rhombohedral YMg3AsP2 (R-3m); r2SCAN+rVV10; net magnetic moment 0.00 μB/atom
rhombohedral Fe7CoRh6 (R-3); r2SCAN meta-GGA; density 9.65 g/cm³; energy above competing phases 38 meV/atom; cohesive energy 5.20 eV/atom; states at Fermi level 0.52 per eV per atom
tetragonal CrGeMoO6 (P-421m); r2SCAN+U; bulk modulus 235 GPa
orthorhombic MgTcB4 (Cmmm); r2SCAN meta-GGA; density 4.81 g/cm³; energy above competing phases 75 meV/atom; cohesive energy 5.71 eV/atom; states at Fermi level 0.24 per eV per atom
La4AsO2 (Pnma); r2SCAN+rVV10 (remark: the magnetic order is undecided); largest atomic moment 0.18 μB; magnetisation 0.00 T; size of the spin polarisation at Fermi level 0.00 %; lead of parallel spins over the best other order -2 meV per magnetic atom
Ag2Ge2RuS5 (P1); r2SCAN+rVV10; formation energy -0.32 eV/atom
orthorhombic GeRuO4 (Cmmm), no spin; r2SCAN meta-GGA; computed band gap 0.00 eV
orthorhombic SrSn2O5 (Cmmm); r2SCAN meta-GGA; volume 13.3 Å³/atom
Fe2SiO3Se (I4/mmm); r2SCAN+rVV10; net magnetic moment 0.00 μB/atom
tetragonal SrSeS2 (P-421m), (211) face; r2SCAN+rVV10; surface energy 0.59 J/m2
monoclinic B2S2O9 (C2); r2SCAN+rVV10; formation energy -1.78 eV/atom
monoclinic NiZrSnO6 (P21/c); r2SCAN+U+rVV10; formation energy -2.12 eV/atom